Calculated properties

## trigonal ordered Hf0.6Zr0.4S0.2Se1.8 in P3m1
PET-OMat-S+D3(BJ) (machine-learned potential) results
lowest zone-center optical phonon frequency (negative if imaginary): 16.23 cm^-1

## OCl2 in I41/amd, at 0.5 GPa
r²SCAN+D3(BJ) results
remark: doubtful
direction-averaged hole mass mh (harmonic mean): 2.040 mₑ

## trigonal Fe2Rh3Ge in P-3m1
MS2 results
remark: doubtful: it includes the strain energy of another functional's geometry
formation energy per atom: -0.30 eV/atom

## orthorhombic SrBi2S4 in Cmcm
MACE-MPA-0+D3(BJ) (machine-learned potential) results
shear modulus (VRH average): 23.37 GPa
Young's modulus (Voigt–Reuss–Hill average): 62.20 GPa
relative energy vs. the R3m polymorph: -217.2 meV atom⁻¹
VRH Poisson's ratio: 0.331
polycrystalline longitudinal sound velocity: 3.970 km s⁻¹
polycrystalline shear wave velocity: 1.997 km s⁻¹

## orthorhombic Zr3Bi2Sb in Cmcm
PET-OMAD-S (machine-learned potential) results
cell volume per atom: 23.9 A^3/atom

## V10MnCuSi4 in I-42m, at 10 GPa
GGA-PBEsol results
cell volume per atom: 11.8 A^3/atom

## tetragonal Sc3O4Br in P4/mmm, on the lattice of Lu3O4Br
PBE0-1/3 results
calculated band-gap energy: 5.03 eV

## monoclinic Ag2CdS2 in P21/c
SOGGA results
formation energy per atom: -0.17 eV/atom

## tetragonal TeO2Br2 in P4/mmm
PBEsol+D3(BJ) results
near-Fermi-level density of states (DOS, window half-width ≈ 0.2 eV): 0.643 states/eV per atom

## hexagonal ScZr8 in P6/mmm
LDA+SOC results
near-Fermi-level density of states (DOS, window half-width ≈ 0.2 eV): 0.772 states/eV per atom

## hexagonal Bi2Si3O9 in P63/m, at 6 GPa
GW (G0W0@HSE06) results
calculated band-gap energy: 5.95 eV

## tetragonal Ag2InAsS4 in I-4
HSE results
calculated direct gap Eg,dir: 2.041 eV

## tetragonal ordered In0.5Al0.5N in P-4m2, at 2 GPa
GGA-PBEsol results
direction-averaged hole mass mh (harmonic mean): 0.348 mₑ

## orthorhombic CoPt2Cu2Al in Fmm2
r²SCAN results
remark: doubtful: the cells may be in different spin or electronic states, so their differences needn't come from the stated change
near-Fermi-level density of states (DOS, window half-width ≈ 0.2 eV): 0.786 states/eV per atom
near-EF spin polarization: -32.82 %
largest atomic spin magnetic moment: 1.785 μ_B

## In5P2As2Sb in C2
r²SCAN+D3(BJ) results
calculated band-gap energy: 0.35 eV

## tetragonal CoPt6Ni in P4/mmm
r²SCAN results
cell volume per atom: 14.4 A^3/atom